According to r2SCAN, tetragonal SnHgTl2S4 (space group I-42m, #121) has a ρ_calc of 6.74 g/cm3, an energy relative to the most stable decomposition products of 16 meV atom⁻¹ and a cohesion energy of 2.89 eV/atom. Measurements on it find a density of 6.876 g/cm³ (tetragonal, calculated from X-ray cell).

According to r2SCAN, K2Rh4P3 (space group I4/mmm) has a ρ_calc of 4.80 g/cm3, an energy relative to the most stable decomposition products of 24 meV atom⁻¹, a cohesion energy of 4.48 eV/atom and a DOS at EF of 0.51 per eV per atom.

According to r²SCAN+D4, orthorhombic Si2CN2H2 (space group Aea2, #41) has a ρ_calc of 2.59 g/cm3.

According to r2SCAN, monoclinic BaBrO4Cl (space group Cm, #8) has a ρ_calc of 3.94 g/cm3 and a cohesion energy of 3.09 eV/atom.

At the r2SCAN level, La2Ru4BP3 (space group P4mm) shows a ρ_calc of 7.59 g/cm3, an energy relative to the most stable decomposition products of 4 meV atom⁻¹, a cohesion energy of 5.96 eV/atom and a DOS at EF of 0.54 per eV per atom.

According to PBEsol, monoclinic W2BiLiO8 (space group C2, #5) has a ρ_calc of 7.72 g/cm3.

At the r²SCAN+rVV10 level, trigonal Pb2BaAs2 (space group P-3m1, #164) shows a ρ_calc of 7.14 g/cm3, an energy relative to the most stable decomposition products of 21 meV atom⁻¹ and a cohesion energy of 3.59 eV/atom.

At the r2SCAN level, rhombohedral IrRh3Ba2 (space group R-3m, #166) shows a ρ_calc of 10.58 g/cm3, an energy relative to the most stable decomposition products of 64 meV atom⁻¹, a cohesion energy of 4.74 eV/atom and a DOS at EF of 0.82 per eV per atom.

According to r2SCAN, cubic Ir4MgY (space group F-43m, #216) has a ρ_calc of 14.26 g/cm3, an energy relative to the most stable decomposition products of 16 meV atom⁻¹, a cohesion energy of 6.31 eV/atom and a DOS at EF of 0.88 per eV per atom.

At the r2SCAN level, rhombohedral TcW4Ti2 (space group R-3m, #166) shows a ρ_calc of 14.14 g/cm3, an energy relative to the most stable decomposition products of 22 meV atom⁻¹, a cohesion energy of 6.99 eV/atom and a DOS at EF of 0.49 per eV per atom.

At the r²SCAN+rVV10 level, La2HgTe (space group I4/mmm) shows a ρ_calc of 8.53 g/cm3, a cohesion energy of 3.92 eV/atom and a DOS at EF of 0.806 per eV per atom.

At the r2SCAN level, Fe4ZnB4 (space group P-4m2) shows a ρ_calc of 7.03 g/cm3, an energy relative to the most stable decomposition products of 19 meV atom⁻¹, a cohesion energy of 5.20 eV/atom and a DOS at EF of 0.35 per eV per atom.

At the r2SCAN level, BaAgO2 (space group P4/mmm) shows a ρ_calc of 6.87 g/cm3, an energy relative to the most stable decomposition products of -16 meV atom⁻¹, a cohesion energy of 4.27 eV/atom and a DOS at EF of 0.15 per eV per atom.

According to r2SCAN, cubic Pt6SrP2 (space group Pa-3, #205) has a ρ_calc of 14.20 g/cm3, an energy relative to the most stable decomposition products of -39 meV atom⁻¹, a cohesion energy of 5.49 eV/atom and a DOS at EF of 0.36 per eV per atom.

According to PBEsol, cubic ZnCuZr2 (space group Fm-3m, #225) has a ρ_calc of 7.46 g/cm3 and a DOS at EF of 1.24 per eV per atom.

At the r2SCAN level, tetragonal HgHf (space group P4/mmm, #123) shows a ρ_calc of 15.28 g/cm3, an energy relative to the most stable decomposition products of 35 meV atom⁻¹, a cohesion energy of 3.54 eV/atom and a DOS at EF of 0.67 per eV per atom.